{"compound": "rhombohedral Cs2HF(11-20) surface", "space_group": "No. 166", "system": "8.6 Å thick film", "method": "GGA-PBE", "electron affinity [eV]": 0.77}
{"compound": "tetragonal LiBe2PbGe", "space_group": "No. 129", "system": "Si-on-Ge substitution (Si_{Ge}), 1-in-6 replacement", "method": "GGA-PBE", "unit cell dimension a [Å]": 3.907, "unit-cell edge length c [Å]": 11.07, "mean dopant–neighbour distance over the 4 closest atoms [Å]": 2.342, "volume change per atom [%]": -0.967}